Formula, Symmetry, Theory, Remark, Energy of formation [eV per atom]
Li2ZnBr4, "P-42m, tetragonal", r2SCAN+D3(BJ), -, -1.6
Sc4Ir2Pt, "R-3m, rhombohedral", r2SCAN meta-GGA, -, -1.1
BaZnIn3, "I4mm, tetragonal", MS1, -, -0.4
Pd2InHf, "P4/mmm, tetragonal", HSE06 hybrid DFT, -, -0.8
RuPt2Zn, "I-4m2, tetragonal", rev-vdW-DF2, -, -0.1
TiVW2N2, "Imm2, orthorhombic", HSE06 hybrid DFT, -, -0.7
RbTlSe, "R3m, rhombohedral", MS0, -, -0.8
AlIn2Ga2As5, "Cm, monoclinic", DFT (PBEsol), -, -0.3
Pb3SeTe2, "P-3m1, trigonal", DFT (PBEsol), -, -0.4
Zr2SeS, "Imma, orthorhombic", vdW-DF3-opt1, -, -1.5
La4N3, "I4/mmm, tetragonal", r2SCAN meta-GGA, -, -1.3
CaZn2La, "Fm-3m, cubic", r2SCAN meta-GGA, -, -0.3
Ru2CuAl3, "Cmmm, orthorhombic", HSE06 hybrid DFT, doubtful: it includes the strain energy of another functional's geometry, -0.8
Na3AgBr3I, "Cm, monoclinic", r2SCAN+SOC, -, -1.4
AuAlSnS4, "I-4, tetragonal", HSE06 hybrid DFT, -, -0.6
KBe4Sb3, "P4/mmm, tetragonal", DFT (PBEsol), -, 0.1
Ag2CdGeTe4, "I-42m, tetragonal", PBEsol+D3(BJ), -, 0.0
V10InGa, "C2/m, monoclinic", MACE-MPA-0 (machine-learned potential), -, 0.0
RbNaAg2Te2, "P-3m1, trigonal", MACE-MPA-0 (machine-learned potential), -, -0.6
KNaS, P63/mmc, DFT (PBEsol), -, -1.1
Nb2NiSi2, Immm, RPA@r2SCAN, -, -0.7
FrAu2CuS2, "C2/m, monoclinic", DFT (PBEsol), -, -0.5
Sr6SnGeO2, "Fm-3m, cubic", DFT (PBEsol), -, -1.5
Cd4SeTe3, "I-42m, tetragonal", DFT-LDA, -, -0.4